Simulation summary

transition-state theory on r²SCAN+rVV10 run on otherwise clean pseudomorphic Si0.5Ge0.5(001)-2×1 on Si (−2.0% in-plane strain), reaction AsH* → As* + H* (decomposition of an adsorbed fragment; the group's H moves to a surface Si atom that is two bonds from its site) bridging the two atoms of one dimer (Si and Si), 2.36 nm² surface cell (remark: this method missed its lab check on barriers; one random arrangement of the alloy) finished: common logarithm of the reaction rate constant over the barrier (s⁻¹) at T = 400 °C = 8.8, common logarithm of the reaction rate constant over the barrier (s⁻¹) at T = 600 °C = 9.7, common logarithm of the reaction rate constant over the barrier (s⁻¹) at T = 800 °C = 10.3, common logarithm of the reaction rate constant over the barrier (s⁻¹) at T = 1000 °C = 10.7
transition-state theory on HSE06-D3(BJ)//r²SCAN+rVV10 with a CCSD(T) cluster correction run on Si-CH3-terminated α-cristobalite SiO2(101) at 4.9 groups nm⁻², etch step (*O)3Si(CH3) + HF(g) + NH3(g) → (*O)2SiF(CH3) + *OH + NH3(g) (HF breaking the Si-O back bond, with NH3 as the proton's relay), 1.63 nm² surface cell (remark: r2SCAN+rVV10 missed its lab check on barriers; the saddle may be that of another motion) finished: log10(k/s⁻¹) for barrier crossing from the adsorbed state at 25 °C = -11.2, log10(k/s⁻¹) for barrier crossing from the adsorbed state at 250 °C = -1.7, log10(k/s⁻¹) for barrier crossing from the adsorbed state at 600 °C = 3.2
transition-state theory on HSE06-D3(BJ)//r²SCAN+rVV10 run on Si(111), with one OH on each top Si atom, reaction O-H* + SiH3(NiPr2) → O-SiH3* + HNiPr2 (first ligand exchange), 1.15 nm² supercell (remark: r2SCAN+rVV10 missed its lab check on barriers) finished: log10(k/s⁻¹) from the adsorbed state at 100 °C = 6.1, log10(k/s⁻¹) from the adsorbed state at 200 °C = 7.3, log10(k/s⁻¹) from the adsorbed state at 300 °C = 8.1, log10(k/s⁻¹) from the adsorbed state at 400 °C = 8.7
transition-state theory on rev-vdW-DF2//r²SCAN+rVV10 run on clean GaAs(110) surface, reaction Ga(CH3)3(g) → Ga(CH3)2* + CH3* (dissociative adsorption; Ga(CH3)2 goes to the Bi atom and CH3 to the Ga atom) at two bonded surface atoms (bare Ga and bare Bi), 1.35 nm² surface cell (remark: r2SCAN+rVV10 missed its lab check on barriers; a barrierless path may exist; this method's largest rise lies between other states) finished: log10(k/s⁻¹) from the adsorbed state at 400 °C = 11.5, log10(k/s⁻¹) from the adsorbed state at 550 °C = 11.7, log10(k/s⁻¹) from the adsorbed state at 700 °C = 11.9
transition-state theory on ωB97M-V//r²SCAN+rVV10 run on clean GaN(10-10), reaction AlCl3(g) → AlCl2* + Cl* (dissociative adsorption; AlCl2 goes to the N atom and Cl to the Ga atom) at two top atoms that face each other across a trough (bare Ga and bare N), 1.32 nm² cell (remark: r2SCAN+rVV10 missed its lab check on barriers) finished: log10(k/s⁻¹) from the adsorbed state at 700 °C = 10.9, log10(k/s⁻¹) from the adsorbed state at 900 °C = 11.1, log10(k/s⁻¹) from the adsorbed state at 1100 °C = 11.3
transition-state theory on HSE06-D3(BJ)//r²SCAN+rVV10 run on β-Si3N4(0001) (Cl: 6.0 nm⁻², NH: 6.0 nm⁻²), etch step (*N)2(*NH)SiCl + HF(g) + H2O(g) → (*N)2(*NH)SiF + HCl(g) + H2O(g) (HF replacing Cl, with H2O as the proton's relay), 1.50 nm² surface cell (remark: r2SCAN+rVV10 missed its lab check on barriers) finished: log10(k/s⁻¹) for barrier crossing from the adsorbed state at 25 °C = -13.7, log10(k/s⁻¹) for barrier crossing from the adsorbed state at 250 °C = -3.2, log10(k/s⁻¹) for barrier crossing from the adsorbed state at 600 °C = 2.3
transition-state theory on ωB97M-V//r²SCAN+rVV10 run on otherwise clean GaAs(110), strained by −1.5% in its plane, reaction CH3* + H* → CH4(g) (recombinative desorption) at two bonded surface atoms (Ga-CH3 and As-H), 1.31 nm² cell (remark: r2SCAN+rVV10 missed its lab check on barriers; a higher saddle may lie on the way) finished: common logarithm of the reaction rate constant over the barrier (s⁻¹) at T = 400 °C = 0.0, common logarithm of the reaction rate constant over the barrier (s⁻¹) at T = 550 °C = 2.4, common logarithm of the reaction rate constant over the barrier (s⁻¹) at T = 700 °C = 4.0
transition-state theory on HSE06-D3(BJ)//r²SCAN+rVV10 run on H-saturated Ge(100)-(2×1) dimer surface, one H per dimer atom, reaction Ge-H* + Hf(NEtMe)4 → Ge-NEtMe* + HfH(NEtMe)3 (ligand's swap with surface hydrogen), 1.28 nm² surface cell (remark: not checked against measurements; crowded by its periodic images; the products lie above the transition state) finished: log10(k/s⁻¹) from the adsorbed state at 100 °C = -0.8, log10(k/s⁻¹) from the adsorbed state at 200 °C = 2.0, log10(k/s⁻¹) from the adsorbed state at 300 °C = 3.9, log10(k/s⁻¹) from the adsorbed state at 400 °C = 5.2
transition-state theory on r²SCAN+rVV10 run on hydroxylated monoclinic HfO2 (-111) with terminal and bridging OH densities of 2.3 and 2.3 nm⁻² respectively, reaction O-H* + Si2H6 → O-SiH3* + SiH4 (first ligand exchange), 1.31 nm² supercell (remark: this method missed its lab check on barriers) finished: log10(k/s⁻¹) from the adsorbed state at 300 °C = 5.3, log10(k/s⁻¹) from the adsorbed state at 400 °C = 6.3
transition-state theory on HSE06-D3(BJ)//r²SCAN+rVV10 run on bare m-WO3(001), reaction WF6 → WF5* + F* (dissociative adsorption), 1.08 nm² surface cell (remark: r2SCAN+rVV10 missed its lab check on barriers) finished: log10(k/s⁻¹) from the adsorbed state at 300 °C = 4.4, log10(k/s⁻¹) from the adsorbed state at 400 °C = 5.4
transition-state theory on RPBE//r²SCAN+rVV10 run on hydroxylated α-Al2O3(0001), with 15.3 bridging OH per nm², reaction O-InMe2* + H2O → O-InMe(OH)* + CH4 (co-reactant's ligand exchange; following O-H* + InMe3 → O-InMe2* + CH4; the grafted In is bonded to one O and one OH of the surface), 1.37 nm² supercell (remark: r2SCAN+rVV10 missed its lab check on barriers) finished: log10(k/s⁻¹) from the adsorbed state at 300 °C = 5.5, log10(k/s⁻¹) from the adsorbed state at 400 °C = 6.7
transition-state theory on ωB97M-V//r²SCAN+rVV10 run on otherwise hydrogen-terminated diamond(111), reaction B(CH3)3(g) → B(CH3)2* + CH3* (dissociative adsorption) at two neighbouring top atoms (bare C and bare C), 0.88 nm² surface cell (remark: r2SCAN+rVV10 missed its lab check on barriers; a spin crossing wasn't calculated) finished: log10(k/s⁻¹) from the adsorbed state at 700 °C = 12.1, log10(k/s⁻¹) from the adsorbed state at 900 °C = 12.4
transition-state theory on ωB97M-V//r²SCAN+rVV10 run on (10-10) surface of fluorinated wurtzite-type ZnO, 11.9 F atoms/nm², ligand transfer F* + CH3COOH → CH3COO* + HF, which hands CH3COO to a top Zn atom (originally bonded to 4 F and 1 O), 1.34 nm² surface cell (remark: r2SCAN+rVV10 missed its lab check on barriers; a lower path may exist; the products lie above the transition state; the surface is metastable, as it has a lower form) finished: log10(k/s⁻¹) from the adsorbed state at 150 °C = 5.9, log10(k/s⁻¹) from the adsorbed state at 250 °C = 7.3, log10(k/s⁻¹) from the adsorbed state at 350 °C = 8.1
transition-state theory on r²SCAN+rVV10 run on clean InN(10-10) surface, reaction CBr4(g) → CBr3* + Br* (dissociative adsorption; CBr3 goes to the In atom and Br to the N atom) at two bonded surface atoms (bare In and bare N), 1.61 nm² surface cell (remark: this method missed its lab check on barriers) finished: log10(k/s⁻¹) from the adsorbed state at 400 °C = 8.6, log10(k/s⁻¹) from the adsorbed state at 550 °C = 9.3, log10(k/s⁻¹) from the adsorbed state at 700 °C = 9.9
transition-state theory on HSE06-D3(BJ)//r²SCAN+rVV10 with a ωB97M-V cluster correction run on 2×1-reconstructed Ge(001), otherwise Cl-terminated, reaction Cl* + H* → HCl(g) (recombinative desorption) at the two atoms of one dimer (Ge-Cl and Sn-H), 2.56 nm² surface cell (remark: r2SCAN+rVV10 missed its lab check on barriers) finished: common logarithm of the reaction rate constant over the barrier (s⁻¹) at T = 300 °C = -1.7, common logarithm of the reaction rate constant over the barrier (s⁻¹) at T = 400 °C = 0.5, common logarithm of the reaction rate constant over the barrier (s⁻¹) at T = 500 °C = 2.1
transition-state theory on RPBE//r²SCAN+rVV10 run on amorphous Si2N2O surface with 1.7 NH2/nm², 3.4 OH/nm² and 3.4 NH/nm², etch step (*NH)2(*O)Si(OH) + H2O(g) + H2O(g) → (*NH)2Si(OH)2 + *OH + H2O(g) (H2O breaking the Si-O back bond, with a second H2O as the proton's relay), at the silicon atom that originally has 1.62 and 1.66 Å Si-O bonds and 1.70 and 1.73 Å Si-N bonds, losing the 1.66 Å bond, 1.18 nm² per cell (remark: r2SCAN+rVV10 missed its lab check on barriers; its edge-sharing tetrahedra may be unusually reactive; one patch of a glass that a learned potential made; one site of one small amorphous model; the surface is metastable, as it has a lower form) finished: log10(k/s⁻¹) for barrier crossing from the adsorbed state at 25 °C = -31.2, log10(k/s⁻¹) for barrier crossing from the adsorbed state at 250 °C = -12.8, log10(k/s⁻¹) for barrier crossing from the adsorbed state at 600 °C = -3.1